Computed values

## shorted Hf0.5Zr0.5O2-based FeCAP (Pca21 phase, (001) orientation) with CoSi2(001) electrodes terminated by silicon, 8 cation planes thick, ordered alloy, fluorite-type CoSi2 strained to fit the film, abrupt single-domain model, polarization counted from cubic fluorite, with 1/2 F added for each outermost cation at its top interface, polarized away from the top interface
PBEsol with a finer k-mesh on r2SCAN+rVV10 geometries results
remark: not checked against measurements; the electrode is strained by up to 5.1%; an electrode reconstructed; includes any change in the interface's reconstruction
energy change from the stoichiometric interface (relative to F2 at 0 K, uncorrected): -4.01 eV per F added